Relaxed structures from a DFT study of the aqueous cleavage of the Si-O bond of Si(C(CH3)3)(CH3)2-OSiH3 (a cluster model of a silylated oxide or low-k film) by water; 3 further explicit waters

They can include metastable forms and fragments. Learned potentials proposed many of the starting structures.

The reactants' complex (6 C, 26 H, 5 O and 2 Si atoms, singlet), relaxed in B3LYP-D4 in a continuum of water:
39
pbc="F F F"
C -0.712 1.381 2.611
C -0.233 0.294 1.629
C 0.247 -0.936 2.422
C -1.397 -0.119 0.709
Si 1.191 0.984 0.588
C 2.65 1.467 1.643
C 0.652 2.409 -0.484
O 1.688 -0.231 -0.466
Si 2.598 -1.603 -0.474
O 0.193 -0.359 -2.905
O -1.005 -2.788 -2.328
O -3.403 -1.486 -1.965
O -2.249 0.875 -2.772
H 0.088 1.689 3.305
H -1.551 1.001 3.221
H -1.068 2.282 2.086
H 1.09 -0.697 3.09
H 0.562 -1.758 1.758
H -0.574 -1.328 3.05
H -2.224 -0.544 1.305
H -1.801 0.739 0.148
H -1.089 -0.882 -0.023
H 3.49 1.797 1.008
H 3.001 0.632 2.269
H 2.382 2.302 2.31
H 0.328 3.257 0.14
H 1.489 2.751 -1.115
H -0.184 2.132 -1.143
H 3.466 -1.589 -1.676
H 3.438 -1.679 0.745
H 1.71 -2.79 -0.532
H 0.713 -0.173 -2.098
H -0.177 -1.26 -2.742
H -0.668 -3.052 -1.458
H -1.903 -2.411 -2.153
H -4.087 -1.733 -2.606
H -3.078 -0.599 -2.261
H -1.323 0.521 -2.806
H -2.247 1.502 -2.032

The products' complex (6 C, 26 H, 5 O and 2 Si atoms, singlet), relaxed in B3LYP-D4 in a continuum of water:
39
pbc="F F F"
C 1.253 0.804 2.74
C 0.609 0.663 1.346
C 1.537 1.298 0.292
C -0.747 1.395 1.331
Si 0.348 -1.178 0.96
C -0.616 -2.017 2.322
C 1.965 -2.046 0.638
O 0.197 -0.417 -2.803
Si 1.68 -0.78 -3.437
O -0.901 2.09 -2.589
O -3.169 -0.867 -0.374
O -3.42 1.511 -1.68
O -0.529 -1.335 -0.468
H 0.598 0.416 3.536
H 2.216 0.27 2.806
H 1.451 1.868 2.963
H 1.656 2.379 0.488
H 1.135 1.189 -0.727
H 2.542 0.847 0.305
H -1.458 0.963 2.055
H -1.217 1.359 0.336
H -0.61 2.459 1.595
H -1.577 -1.51 2.506
H -0.047 -2.018 3.265
H -0.829 -3.065 2.052
H 1.798 -3.121 0.461
H 2.48 -1.629 -0.242
H 2.642 -1.944 1.502
H 1.706 -0.211 -4.805
H 1.886 -2.25 -3.498
H 2.777 -0.183 -2.634
H -0.392 2.533 -1.893
H -0.466 1.209 -2.689
H -3.433 -0.735 0.55
H -3.294 0.018 -0.806
H -3.693 2.231 -1.091
H -2.512 1.762 -1.989
H -0.057 -0.792 -1.904
H -1.51 -1.165 -0.419

A reactant or product on its own (6 C, 16 H, 1 O and 1 Si atoms, singlet), relaxed in B3LYP-D4 in a continuum of water:
24
pbc="F F F"
C 0.853 1.63 0.419
C -0.37 0.789 0.007
C -1.472 0.93 1.076
C -0.908 1.295 -1.345
Si 0.136 -1.035 -0.144
C 1.375 -1.31 -1.509
C 0.789 -1.684 1.482
O -1.203 -1.946 -0.604
H 1.668 1.56 -0.32
H 1.257 1.318 1.396
H 0.574 2.696 0.502
H -1.124 0.608 2.071
H -1.79 1.985 1.162
H -2.367 0.337 0.825
H -0.143 1.24 -2.137
H -1.783 0.716 -1.681
H -1.221 2.352 -1.261
H 2.303 -0.751 -1.308
H 1.634 -2.379 -1.585
H 0.984 -0.981 -2.485
H 0.041 -1.588 2.285
H 1.058 -2.749 1.39
H 1.691 -1.131 1.793
H -1.983 -1.901 -0.031
